[r2SCAN] RbLiMgS2 in I-4m2: directional harmonic mean hole mass ⟨1/mh*⟩⁻¹ = 1.332 m0
[PBEsol] Sr2HfSe4 in Pbam: directional harmonic mean hole mass ⟨1/mh*⟩⁻¹ = 0.422 m0, arithmetic mean of the Voigt and Reuss shear moduli = 25.65 GPa, VRH Young's modulus = 65.29 GPa, ν_VRH = 0.273, vL (polycrystal) = 3.755 km/s
[r2SCAN] Sc2InAlGa2N6 in Pm (remark: doubtful): directional harmonic mean hole mass ⟨1/mh*⟩⁻¹ = 0.700 m0
[r2SCAN] Be2Zn4S2TeSe3 in C2: directional harmonic mean hole mass ⟨1/mh*⟩⁻¹ = 0.359 m0
[vdW-DF] KNaAu2Se2 in Amm2: directional harmonic mean hole mass ⟨1/mh*⟩⁻¹ = 0.927 m0
[PBEsol+SOC] Sr2BiTaO6 in Fm-3m: directional harmonic mean hole mass ⟨1/mh*⟩⁻¹ = 0.329 m0
[rSCAN] Ge3S5Te in P31m: directional harmonic mean hole mass ⟨1/mh*⟩⁻¹ = 0.557 m0
[PBEsol] Al7PAs6 in R3m: directional harmonic mean hole mass ⟨1/mh*⟩⁻¹ = 0.260 m0, arithmetic mean of the Voigt and Reuss shear moduli = 40.42 GPa, VRH Young's modulus = 102.6 GPa, C11 = 136.0 GPa, C12 = 47.52 GPa
[mBEEF] Sr2TeBr2 in R-3m: directional harmonic mean hole mass ⟨1/mh*⟩⁻¹ = 0.849 m0
[mTASK] Mg2Al2S3Te2 in P-3m1: directional harmonic mean hole mass ⟨1/mh*⟩⁻¹ = 0.387 m0
[r2SCAN+rVV10] RbFeF6 in R-3m: directional harmonic mean hole mass ⟨1/mh*⟩⁻¹ = 3.904 m0, largest local magnetic moment (spin contribution) = 2.402 Bohr magnetons
[r2SCAN+D3(BJ)] CdHg5S4Se2 in P1: directional harmonic mean hole mass ⟨1/mh*⟩⁻¹ = 0.806 m0, arithmetic mean of the Voigt and Reuss shear moduli = 15.17 GPa, VRH Young's modulus = 38.62 GPa, ω_max(Γ) of the simulation cell = 351.2 cm⁻¹, ν_VRH = 0.273, vL (polycrystal) = 2.474 km/s